Simulation summary

Nb-doped MoSe2 (10^20.51 cm⁻³) grown at 1100 °C with an anion share of 0.7 by our DFT code (r2SCAN) (remark: an upper limit) -> log₁₀ of the concentration of compensating charges in cm⁻³ 12
CuAlO2:Mg (N_Mg = 10^18.5 cm⁻³, T_growth = 900 °C, anion share = 1, Cu share = 1) by VASP (PBEsol with hybrid band edges) -> log₁₀ of the concentration of compensating charges in cm⁻³ 17.4, μ − μ_sat -0.434 eV
Ge, doped with 10^20.41 cm⁻³ Ga, grown at 900 °C by our DFT code (r2SCAN) (remark: an upper limit) -> log₁₀ of the concentration of compensating charges in cm⁻³ 12
Na-doped SnS (10^18.4 cm⁻³) grown at 300 °C with an anion share of 1 by HSE (33% exact exchange) defect energies in mass action (remark: an upper limit) -> log₁₀ of the concentration of compensating charges in cm⁻³ 12
WS2, doped with 10^18.5 cm⁻³ Nb, grown at 1100 °C with anion share 0.7 by our DFT code (r2SCAN) (remark: an upper limit) -> log₁₀ of the concentration of compensating charges in cm⁻³ 12
Tl-doped SnO (10^16 cm⁻³) grown at 650 °C with an anion share of 1 by VASP (PBEsol with hybrid band edges) (remark: an upper limit) -> log₁₀ of the concentration of compensating charges in cm⁻³ 12
GaAs, doped with 10^17.6 cm⁻³ Be, grown at 600 °C with anion share 0.5 by our DFT code (r2SCAN) (remark: an upper limit) -> log₁₀ of the concentration of compensating charges in cm⁻³ 12
Zn-doped GaSb (10^19.05 cm⁻³) grown at 450 °C with an anion share of 0.4 by HSE (33% exact exchange) defect energies in mass action (remark: an upper limit) -> log₁₀ of the concentration of compensating charges in cm⁻³ 12
Ge, doped with 10^19.92 cm⁻³ Ga and 10^20 cm⁻³ Sn, grown at 900 °C by VASP (PBEsol) (remark: an upper limit) -> log₁₀ of the concentration of compensating charges in cm⁻³ 12
B-doped diamond (C) grown at 1700 °C with a dopant concentration of 10^19 cm⁻³ by HSE06 (33% exact exchange in cubic BN) defect energies in mass action (remark: an upper limit) -> log₁₀ of the concentration of compensating charges in cm⁻³ 12
cubic BN, doped with 10^18.5 cm⁻³ Be, grown at 1600 °C with anion share 1 by our DFT code (r2SCAN) (remark: an upper limit) -> log₁₀ of the concentration of compensating charges in cm⁻³ 12
Li-doped Cu2O (10^18.5 cm⁻³) grown at 1100 °C with an anion share of 0.3 by HSE06 defect energies in mass-action equilibrium -> log₁₀ of the concentration of compensating charges in cm⁻³ 15.44
indium-doped silicon grown at 1050 °C with a dopant concentration of 10^18 cm⁻³ by our DFT code (r2SCAN) (remark: an upper limit) -> log₁₀ of the concentration of compensating charges in cm⁻³ 12
SiGe:Ga (35% Ge, N_Ga = 10^20 cm⁻³, T_growth = 400 °C) by our DFT code (r2SCAN) (remark: an upper limit) -> log₁₀ of the concentration of compensating charges in cm⁻³ 12
Be-doped BAs (10^19.7 cm⁻³) grown at 850 °C with an anion share of 0.6 by our DFT code (r2SCAN) (remark: an upper limit) -> log₁₀ of the concentration of compensating charges in cm⁻³ 12
Nb-doped MoTe2 (10^19.5 cm⁻³) grown at 650 °C with an anion share of 0.3 by HSE06 defect energies in mass action (remark: an upper limit) -> log₁₀ of the concentration of compensating charges in cm⁻³ 12